Computed values

MS-B86bl gives Y₂SbSe (space group P4/mmm) a density of states within about 0.2 eV of the Fermi level of 0.354 states/eV per atom and a mean Fermi velocity of 7.211 10⁵ m/s.
HSE06 gives AuPd₂Sn (space group I-4m2) (at the lattice parameters of AuAg₂Sn) a density of states within about 0.2 eV of the Fermi level of 0.387 states/eV per atom and a mean Fermi velocity of 9.771 10⁵ m/s.
LDA predicts that Mg₃HgTe₄ (space group Cmmm) has a density of states within about 0.2 eV of the Fermi level of 0.270 states/eV per atom.
PBEsol predicts that Mo3Rh2Co (space group P-6m2) (at 4 GPa) has a density of states within about 0.2 eV of the Fermi level of 0.939 states/eV per atom, a spin polarisation near the Fermi level of -9.15 % and a largest spin moment on one atom of 0.421 μB.
PBEsol predicts that CrRh2 (space group P63/mmc) has a density of states within about 0.2 eV of the Fermi level of 0.795 states/eV per atom.
WC gives Rb₂CdF₆ (space group Fm-3m) (remark: doubtful: a missing or small moment may come from starting with too little spin, or none) a density of states within about 0.2 eV of the Fermi level of 1.014 states/eV per atom.
LDA gives TiRh₂NiB (space group P4/mmm) a density of states within about 0.2 eV of the Fermi level of 1.258 states/eV per atom, a spin polarisation near the Fermi level of 35.67 % and a largest spin moment on one atom of 0.371 μB.
HSE06 predicts that epsilon-Ti2N (space group P42/mnm) (-1% biaxial strain in the (110) plane) has a density of states within about 0.2 eV of the Fermi level of 0.341 states/eV per atom, an energy relative to the unstrained cell of 4.007 meV/atom and a mean in-plane stress, positive in tension of -5.507 GPa.
OFR2 gives RhCu₂Ga (space group P4/mmm) a density of states within about 0.2 eV of the Fermi level of 0.224 states/eV per atom and a mean Fermi velocity of 6.690 10⁵ m/s.
PBEsol predicts that Ti2MoGeSi5 (space group C2) has a density of states within about 0.2 eV of the Fermi level of 0.296 states/eV per atom, a shear modulus (Hill average) of 138.4 GPa, a Young's modulus (Hill average) of 326.5 GPa, a Poisson's ratio (Hill average) of 0.179, a longitudinal speed of sound in a polycrystal of 8.103 km/s and a transverse speed of sound in a polycrystal of 5.064 km/s.
r2SCAN+D3(BJ) predicts that TiTe₃ (space group P2₁/m) (external pressure of 8 GPa) has a density of states within about 0.2 eV of the Fermi level of 0.343 states/eV per atom.
r2SCAN gives AuIn₂ (space group C2/c) a density of states within about 0.2 eV of the Fermi level of 0.350 states/eV per atom.
HSE06 gives YAl₂ (space group P6/mmm) a density of states within about 0.2 eV of the Fermi level of 0.337 states/eV per atom and a mean Fermi velocity of 6.994 10⁵ m/s.
r2SCAN+SOC predicts that Hf₄PtPd (space group P4/mmm) has a density of states within about 0.2 eV of the Fermi level of 0.541 states/eV per atom.
BLYP gives SrNi₂Zn₃ (space group P6/mmm) a density of states within about 0.2 eV of the Fermi level of 0.544 states/eV per atom.
vdW-DF-cx predicts that BaCaCu (space group P4/nmm) (at the lattice parameters of BaCaZn) has a density of states within about 0.2 eV of the Fermi level of 1.018 states/eV per atom.
mBEEF predicts that SrAu₄Sb (space group F-43m) has a density of states within about 0.2 eV of the Fermi level of 0.334 states/eV per atom.
optB88-vdW predicts that CrSi2 (space group I4/mmm) has a density of states within about 0.2 eV of the Fermi level of 0.099 states/eV per atom.
r2SCAN predicts that NbRu₅ (space group Cmmm) has a density of states within about 0.2 eV of the Fermi level of 0.980 states/eV per atom.
r2SCAN predicts that CaYCu2Ge2 (space group P-3m1) (remark: doubtful: it relaxed to a cell whose proportions differ from the given one's by over 8%) has a density of states within about 0.2 eV of the Fermi level of 0.404 states/eV per atom, a shear modulus (Hill average) of 39.49 GPa, a Young's modulus (Hill average) of 100.8 GPa, an elastic constant C11 of 157.7 GPa, an elastic constant C12 of 63.09 GPa and an elastic constant C13 of 54.93 GPa.
r2SCAN predicts that rock salt InSe (space group Fm-3m) (ε_biax = +2.25% in the (001) plane, all other strains zero) has a density of states within about 0.2 eV of the Fermi level of 0.487 states/eV per atom, a mean Fermi velocity of 8.256 10⁵ m/s, an energy relative to the unstrained cell of 9.309 meV/atom and a mean in-plane stress, positive in tension of 2.348 GPa.
PBEsol predicts that SrAlGa₄ (space group P6/mmm) (remark: doubtful) has a density of states within about 0.2 eV of the Fermi level of 0.351 states/eV per atom.
r2SCAN gives Sr₂CdIn₃ (space group Cm) a density of states within about 0.2 eV of the Fermi level of 0.339 states/eV per atom, a Drude plasma energy (mean over directions) of 3.141 eV and a resistivity times mean free path, ρλ (mean over directions) of 30.70 10⁻¹⁶ Ω m².
vdW-DF-cx gives ScPt2Ag (space group I4/mmm) a density of states within about 0.2 eV of the Fermi level of 0.347 states/eV per atom and a mean Fermi velocity of 6.230 10⁵ m/s.